Computed values

* CuInP2S6-type monolayer of AgBiP2Se6 in its polar form, the polar form is taken with its dipole pointing up, doped by two symmetric gates, carriers at 300 K, atoms held fixed, steps are vacuum above minus below, each extrapolated to the plane midway between the outermost atoms: PBEsol with spin-orbit coupling (remark: not checked against measurements) electrostatic potential step with 10×10¹³ holes per cm² 137.2 mV, electrostatic potential step with 3×10¹³ holes per cm² 174.1 mV, electrostatic potential step with 1×10¹³ holes per cm² 184.7 mV, electrostatic potential step with no carriers 189.9 mV, electrostatic potential step with 1×10¹³ electrons per cm² 190.0 mV, electrostatic potential step with 3×10¹³ electrons per cm² 190.1 mV
* CuInP2S6-type monolayer of CuGaP2Se6 in its polar form, the polar form is taken with its dipole pointing up, doped by two symmetric gates, carriers at 300 K, atoms held fixed, steps are vacuum above minus below, each extrapolated to the plane midway between the outermost atoms: PBEsol (remark: not checked against measurements) electrostatic potential step with 10×10¹³ holes per cm² 339.3 mV, electrostatic potential step with 3×10¹³ holes per cm² 346.0 mV, electrostatic potential step with 1×10¹³ holes per cm² 339.7 mV, electrostatic potential step with no carriers 331.7 mV, electrostatic potential step with 1×10¹³ electrons per cm² 323.0 mV, electrostatic potential step with 3×10¹³ electrons per cm² 309.1 mV